Crystal, Space group, Method, Result
Cu2MoO5, "C2/m, monoclinic", r²SCAN with independent particles and HSE06's gap, Abbe number (νd) 14.1; difference in optical absorption threshold between polarizations 0.10 eV; electronic contribution to the relative permittivity at the independent-particle level 4.59; maximum theoretical power conversion efficiency (PCE) of a solar absorber layer 500 nm thick 2.5 %; optical absorption coefficient α at 589 nm 0.00 per μm
NiAs2O4, "P42/mbc, tetragonal", r²SCAN+U with independent particles and r²SCAN+U's gap, Abbe number (νd) 16.8; difference in optical absorption threshold between polarizations 0.10 eV; electronic contribution to the relative permittivity at the independent-particle level 4.31; optical absorption coefficient α at 589 nm 0.00 per μm; maximum theoretical power conversion efficiency (PCE) of a solar absorber layer 50 nm thick 0.4 %
CaMo2O4, Fd-3m, r²SCAN+U with independent particles and r²SCAN+U's gap, Abbe number (νd) 23.3; electronic contribution to the relative permittivity at the independent-particle level 4.43; optical absorption coefficient α at 589 nm 0.00 per μm; maximum theoretical power conversion efficiency (PCE) of a solar absorber layer 50 nm thick 0.2 %
KInO2, "R-3m, rhombohedral", r²SCAN with independent particles and HSE06's gap, Abbe number (νd) 35.0; difference in optical absorption threshold between polarizations 0.02 eV; electronic contribution to the relative permittivity at the independent-particle level 3.45; maximum theoretical power conversion efficiency (PCE) of a solar absorber layer 500 nm thick 0.0 %; optical absorption coefficient α at 589 nm 0.00 per μm
Mg4Te3Se, P-4m2, r²SCAN with independent particles and G0W0's gap, Abbe number (νd) 19.7; difference in optical absorption threshold between polarizations 0.10 eV; electronic contribution to the relative permittivity at the independent-particle level 4.49; maximum theoretical power conversion efficiency (PCE) of a solar absorber layer 30 nm thick 0.0 %; optical absorption coefficient α at 589 nm 0.00 per μm
ordered Sc0.5Ga0.5N, "Pna21, orthorhombic", r²SCAN with independent particles and HSE06's gap, Abbe number (νd) 23.7; difference in optical absorption threshold between polarizations 0.20 eV; electronic contribution to the relative permittivity at the independent-particle level 5.41; maximum theoretical power conversion efficiency (PCE) of a solar absorber layer 500 nm thick 0.0 %; optical absorption coefficient α at 589 nm 0.00 per μm
Ca(N3)2, "Fddd, orthorhombic", r²SCAN with independent particles and HSE06's gap, Abbe number (νd) 24.6; difference in optical absorption threshold between polarizations 0.18 eV; electronic contribution to the relative permittivity at the independent-particle level 3.61; maximum theoretical power conversion efficiency (PCE) of a solar absorber layer 500 nm thick 0.0 %; optical absorption coefficient α at 589 nm 0.00 per μm
Rb2NaNbS4, Fddd, r²SCAN+rVV10 with independent particles and HSE06's gap, Abbe number (νd) 12.3; difference in optical absorption threshold between polarizations 0.18 eV; electronic contribution to the relative permittivity at the independent-particle level 3.99; maximum theoretical power conversion efficiency (PCE) of a solar absorber layer 500 nm thick 1.0 %; optical absorption coefficient α at 589 nm 0.00 per μm
LaBi7Ti6O24, P1, r²SCAN with independent particles and HSE06's gap, Abbe number (νd) 24.3; difference in optical absorption threshold between polarizations 0.33 eV; electronic contribution to the relative permittivity at the independent-particle level 5.40; maximum theoretical power conversion efficiency (PCE) of a solar absorber layer 500 nm thick 0.0 %; optical absorption coefficient α at 589 nm 0.00 per μm
ordered Sc0.25Al0.75N, "Amm2, orthorhombic", r²SCAN with independent particles and HSE06's gap, Abbe number (νd) 27.8; difference in optical absorption threshold between polarizations 0.09 eV; electronic contribution to the relative permittivity at the independent-particle level 4.69; maximum theoretical power conversion efficiency (PCE) of a solar absorber layer 500 nm thick 0.0 %; optical absorption coefficient α at 589 nm 0.00 per μm
3R beta-CuSCN, -, r²SCAN+rVV10 with independent particles and HSE06's gap, Abbe number (νd) 15.9; difference in optical absorption threshold between polarizations 0.61 eV; electronic contribution to the relative permittivity at the independent-particle level 4.64; maximum theoretical power conversion efficiency (PCE) of a solar absorber layer 500 nm thick 0.2 %; optical absorption coefficient α at 589 nm 0.00 per μm
hexagonal perovskite RbMgH3, "P63/mmc, hexagonal", r²SCAN with independent particles and HSE06's gap, Abbe number (νd) 24.6; difference in optical absorption threshold between polarizations 0.61 eV; electronic contribution to the relative permittivity at the independent-particle level 3.19; maximum theoretical power conversion efficiency (PCE) of a solar absorber layer 500 nm thick 0.0 %; optical absorption coefficient α at 589 nm 0.00 per μm
MoTe2O7, "P21/c, monoclinic", r²SCAN+rVV10 with independent particles and HSE06's gap, Abbe number (νd) 21.0; difference in optical absorption threshold between polarizations 0.04 eV; electronic contribution to the relative permittivity at the independent-particle level 4.79; maximum theoretical power conversion efficiency (PCE) of a solar absorber layer 500 nm thick 0.0 %; optical absorption coefficient α at 589 nm 0.00 per μm
MgMo2O4, Fd-3m, r²SCAN+U with independent particles and r²SCAN+U's gap, Abbe number (νd) 21.8; electronic contribution to the relative permittivity at the independent-particle level 4.57; optical absorption coefficient α at 589 nm 0.00 per μm; maximum theoretical power conversion efficiency (PCE) of a solar absorber layer 50 nm thick 0.2 %
Mg2ZnS3, "Cmc21, orthorhombic", "an independent-particle absorption spectrum (r²SCAN+rVV10, shifted to G0W0's gap)", Abbe number (νd) 30.0; photon energy at which the absorption coefficient reaches 1 μm⁻¹ 5.01 eV; independent-particle birefringence Δn in the long-wavelength limit 0.014; difference in optical absorption threshold between polarizations 0.06 eV; static refractive index in the independent-particle approximation 2.00; electronic contribution to the relative permittivity at the independent-particle level 4.01
BiMg2O2(AsO4), "Cmcm, orthorhombic", r²SCAN with independent particles and HSE06's gap, Abbe number (νd) 34.3; difference in optical absorption threshold between polarizations 0.46 eV; electronic contribution to the relative permittivity at the independent-particle level 3.45; maximum theoretical power conversion efficiency (PCE) of a solar absorber layer 500 nm thick 0.0 %; optical absorption coefficient α at 589 nm 0.00 per μm